Simulation summary

r²SCAN predicts that GaGe2As (space group Pmn21) has a formation energy from the elements of -0.19 eV/atom.
r2SCAN+rVV10 gives Pb₉Nb₅Se₁₉ (space group Amm2, No. 38) (NM calculation) a formation energy from the elements of -0.78 eV/atom.
r²SCAN predicts that Os₂Al₂Si (space group P4/nmm, No. 129) has a formation energy from the elements of -0.56 eV/atom.
r²SCAN predicts that Cs2TiI6 (space group Fm-3m) has a formation energy from the elements of -1.33 eV/atom.
r²SCAN gives Zn₃Sn₂Ge₅P₆ (space group I4̄3m, No. 217) a formation energy from the elements of -0.20 eV/atom.
r²SCAN predicts that Fe₁₅Al₃₂ (space group P4/mmm, No. 123) has a formation energy from the elements of -0.23 eV/atom.
r²SCAN gives Cu₁₇AlP₉ (space group I4̄m2, No. 119) a formation energy from the elements of -0.11 eV/atom.
r2SCAN+rVV10 predicts that Si₃O₅S (space group C2/m, No. 12) has a formation energy from the elements of -2.58 eV/atom.